DFT results

rev-vdW-DF2 predicts that *HCHO → *CH2 + *O on N(CH3)2*-precovered Mo(110), 4.5 N(CH3)2* nm⁻² (1.12 nm² cell) (remark: the layer rearranges into a higher form than its reference, and a lower one may exist) has a dTS(C-O), breaking bond of 1.87 Å, a ν_imag of the transition state (magnitude, slab frozen) of 598 1/cm, a net atomic Bader charges summed over the adsorbate in the transition state of -1.25 e and a ΔZPE‡ (forward) of -0.10 eV.